First-principles data

Crystal  Space group  Case  Theory  Theoretical band gap [eV]  lab value
Mg5Hg3  Cmmm  -  HSE06 hybrid DFT  0.00  Mg5Hg3 (hP16 (Mn5Si3 type), P63/mcm): band gap 0 eV (a metal, no gap)
PS₃F  #7  -  revPBE0  4.12  -
FeTi₂Si₂  #127  -  PBEsol+SOC  0.00  -
Cs₂CaZn₂S₄  #12  uniaxial [010] strain of -1%  HSE06 hybrid DFT  3.58  -